DFT results

## Mo1 Ta5 (P-3m1)
PET-OMat-S (machine-learned potential) results
formation energy from the elements: -0.05 eV atom⁻¹